First-principles data

Compound	Space group	Case	expt.	Method	Remark	Result
strontium hexaboride(110) surface	No. 221	8.9 Å thick	SrB6 (Pm-3m): work function = 2.67 eV (Richardson constant 0.14 A/cm2K2)	PBEsol+D3	-	work function 4.86 eV
CuAl2-type NiTa₂(101) surface	-	3.8 Å thick	-	DFT-PBE	-	work function 3.74 eV
orthorhombic nickel germanide(001) surface	-	11.5 Å thick	-	r2SCAN+rVV10	doubtful: it includes the strain energy of another functional's geometry	surface energy 1.79 J/m2
CuAl	No. 194	substitutional gold on the copper site, 1 of 18 replaced	-	DFT-PBE	doubtful: it includes the strain energy of another functional's geometry	substitution energy -0.22 eV